a free-standing (001) film of 6 cation layers cut from monoclinic (P21/c) HfO2, 2×1 cell, bare, doped with 2 N for O and 1 O vacancy per 53 Å² cell, dopants in the middle layers | r2SCAN+rVV10 (remark: not checked against measurements; the k-mesh can miss a band edge) | ionisation energy (face with the higher vacuum level) 7.22 eV | ionisation energy (face with the lower vacuum level) 7.07 eV | electron affinity (face with the higher vacuum level) 3.78 eV | electron affinity (face with the lower vacuum level) 3.63 eV | theoretical band gap (counting any surface states) 3.44 eV
polar o-phase (Pca21) ZrO2 (010) film with 6 layers of metal ions and vacuum on both sides, top and bottom surfaces each with 2 NH replacing oxygen per 27 Å² cell, polar direction c | one-shot HSE06 on r2SCAN+rVV10 orbitals and geometries (remark: this method missed its lab check; sensitive to the arrangement of H; the k-mesh can miss a band edge) | ionisation energy (from the bulk band edge, mean of both faces) 6.94 eV